formula & space group & system & method & remark & result \\
\hline
rhombohedral Pt$_{2}$CuZn & R$\bar{3}$m & neutral $\mathrm{Va_{Pt}}$, 36-atom cell, from the pure elements & PET-OMAD-S (machine-learned potential) & - & defect formation enthalpy ΔH$_{f}$ 1.74 eV \\
TiV5Sb2 & P-4m2 & neutral V vacancy (site 1 of 2), 32-atom cell & LDA & - & density of states within about 0.4 eV of the Fermi energy 1.142 states/eV per atom \\
monoclinic Ti$_{4}$Ta$_{4}$W$_{3}$ & C2/m & (110)-oriented surface, 13.4 Å film & HSE06 & doubtful: it includes the strain energy of another functional's geometry & specific surface energy 2.81 J/m2 \\
Ti2WCu & P4/mmm & (110) surface, 8.9 Å film & r2SCAN & - & nearest-neighbor distance averaged over all atoms 2.608 Å; geometric slab thickness excluding atomic radii 6.621 Å; minimum atomic pair distance r$_{min}$ 2.580 Å \\
tetragonal La$_{5}$Ag$_{4}$Cu & P4/mmm & (101)-oriented surface, 10.8 Å film & HSE06 & doubtful: it includes the strain energy of another functional's geometry & specific surface energy 0.94 J/m2 \\
ordered BiSbS$_{1.5}$Te$_{1.5}$ & - & $\mathrm{Pb_{Bi}}$ in a sheet, 1 in 4 & HSE06 & doubtful & E$_{vac}$ − E$_{VBM}$ 5.47 eV \\
orthorhombic Ti$_{3}$V$_{2}$Mo & Cmmm & - & HSE06 & not the ground state; doubtful & calculated band-gap energy 0.00 eV \\
monoclinic Ge$_{2}$TeSe$_{2}$S$_{4}$ & C2/m & - & LDA & - & density of states within about 0.4 eV of the Fermi energy 0.146 states/eV per atom \\
Zr4CoNi & I422 & (100) surface, 12.7 Å film & v2-sregTM & - & density of states within about 0.2 eV of the Fermi energy 1.261 states/eV per atom \\
Ni6AgIn4Bi & Imm2 & Au substituting for Ni (site 1 of 2), 1 in 18 & HSE06 & - & density of states within about 0.4 eV of the Fermi energy 0.350 states/eV per atom \\
ZrCr2Al4 & I4/mmm & - & SevenNet-l3i5 (machine-learned potential) & - & formation energy per atom -0.30 eV/atom \\
trigonal Na$_{2}$BaMgP$_{2}$O$_{8}$ & P$\bar{3}$ & $\mathrm{Sb_{P}}$, 25% Sb & DD-RSH-CAM & - & calculated largest E$_{g}$ near the Fermi energy 7.769 eV; calculated E$_{LUMO}$ − E$_{HOMO}$ 7.769 eV \\